First-principles data

At the DFT (r2SCAN) level, body-centered cubic gold shows an enthalpy of formation of 0.02 eV/atom.
At the DD-r2SCANH with spin-orbit coupling level, YCaIO₆ (P3̄1c) shows a smallest vertical gap relative to the band gap E_g, both from DD-r2SCANH of 0.04 eV.
According to r2SCAN+rVV10, In17ZrSe27 (P1) has a magnetic moment of 0.00 μB/atom.
At the DFT (r2SCAN) level, SnNi₄Zr (F4̄3m) shows an enthalpy of formation of -0.36 eV/atom.
According to hybrid DFT (HSE06), Bi₂SeS₂ (Pnma) has a theoretical smallest direct band-gap energy E_g,dir of 1.81 eV, a theoretical E_gap with SO coupling of 1.34 eV, a ρ of 6.87 g/cc and an E_hull (compound itself excluded from the hull) of 6 meV/atom.
At the r2SCAN+rVV10 level, chalcopyrite zinc silicon arsenide (I4̄2d) (elements: As and Si) shows an energy cost of the most favourable interchange of one arsenic atom and one silicon atom of 1.79 eV.
According to DFT (r2SCAN), a (100)-oriented ZrHfSrBaO₆ surface (F4̄3m) has a surface energy γ of 1.20 J m-2.
According to hybrid DFT (HSE06), TiPbTeO₆ (P3̄1c) has a theoretical smallest direct band-gap energy E_g,dir of 2.65 eV.
At the DFT (r2SCAN) level, AlBaNaH₆ (P2₁/c) shows an elastic shear modulus of 18 GPa and a Young's modulus E of 45 GPa.
At the HSE06, as a correction to r2SCAN+rVV10 level, a (110)-oriented chalcopyrite copper gallium diselenide surface (I4̄2d) shows a HSE06 ionization potential of the most stable surface of 5.63 eV and a HSE06 electron affinity of 4.09 eV. Experiment gives CuGaSe2 (I-42d) an electron affinity of 4 eV.
According to DFT (r2SCAN), a (110)-oriented Nb₂Si surface (I4/mcm) has a surface energy γ of 2.78 J m-2.
At the DFT (r2SCAN) level, the (023) surface of LiNb2O5 (Cmcm) shows a surface energy γ of 0.84 J m-2.
At the DD-RSH-CAM with spin-orbit coupling level, antiferroelectric lead zirconate shows a theoretical VBM–CBM gap of 4.09 eV.
According to DFT (r2SCAN), aluminum fluoride (Cmcm) has a ρ of 2.86 g/cc, an E_hull (compound itself excluded from the hull) of 8 meV/atom and a cohesion energy of 5.42 eV/atom. In experiments on AlF3 (R-3c), the cohesive energy is 5.35 eV per atom (heats of formation). In experiments on AlF3 (trigonal, R-3c), the density is 3.1 g/cm³.
According to rev-vdW-DF2, CuAgSe₄ (P2₁2₁2₁) has a ρ of 5.96 g/cc and an E_hull (compound itself excluded from the hull) of 93 meV/atom.
At the r2SCAN+rVV10 level, a (010)-oriented CdSiAsP surface (Cc) shows a surface energy γ of 0.85 J m-2.
At the HSE06, as a correction to r2SCAN+rVV10 level, the (110) surface of Ag2InGaTe2Se2 (C2) shows a HSE06 ionization potential of the most stable surface of 5.66 eV and a HSE06 electron affinity of 4.42 eV.
According to hybrid DFT (HSE06), N2S3O5 (P21/c) has a theoretical smallest direct band-gap energy E_g,dir of 4.02 eV.
At the r2SCAN+U level, the (100) surface of Mg2CoTa2O8 (C2/c) shows an E_ads(H) on an anion of 0.07 eV.
At the DFT (r2SCAN) level, a (101)-oriented Al₂SiTe surface (I4̄2d) (remark: may be polar) shows a surface energy γ of 0.82 J m-2.
According to DFT (r2SCAN), CuPd₂Zr (I4/mmm) has a magnetic moment of 0.00 μB/atom.
According to DD-r2SCANH with spin-orbit coupling, zinc orthostannate (P4₁22) has a theoretical VBM–CBM gap of 4.36 eV.
At the r2SCAN+rVV10 level, a (0001)-oriented Al₂Mg₂Se₃S₂ surface (P3̄m1) shows a semilocal EA of 3.09 eV and a semilocal IP of 5.07 eV.
At the DFT (r2SCAN) level, MgBaO₂ (P3₁21) shows a ρ of 4.74 g/cc, an E_hull (compound itself excluded from the hull) of 56 meV/atom and a cohesion energy of 5.17 eV/atom.
According to r2SCAN+U, SrMgCo(PO4)2 (P-1) has an elastic shear modulus of 41 GPa and a Young's modulus E of 106 GPa.
At the DFT (r2SCAN) level, the (114) surface of Ca8Ti7GeO24 (I4/m) shows a surface energy γ of 1.26 J m-2.
At the DFT (r2SCAN) level, a (011)-oriented Rh₁₄Sr₅B₁₀ surface (Fmmm) shows a workfunction of 3.47 eV.
At the the study of doping limits (r2SCAN, against HSE06's band edges) level, AlInS₃ (P6₁) shows an n-type doping limit (E_CBM − E_F) of 0.19 eV and a lowest Fermi level attainable by p-type doping, referenced to the VBM of 0.85 eV.
At the DFT (r2SCAN) level, a (010)-oriented Zn₁₅Mg₈CaS₂₄ surface (P1) shows a surface energy γ of 0.46 J m-2.
According to DFT (PBEsol), TiZr₂N (Immm) has an elastic shear modulus of 71 GPa and a Young's modulus E of 183 GPa.
According to DFT (r2SCAN), InGd₃N (Pm3̄m) has a largest site-resolved magnetic moment of 7.02 μ_B, a magnetic polarization J of 2.20 T, a magnitude of the spin polarisation of the Fermi-level density of states of 55 % and a FM stabilisation energy against the most favourable competing order of 14 meV per magnetic atom.
At the DFT (r2SCAN) level, Pt5Se8 (F-43m) shows a bulk modulus K of 80 GPa.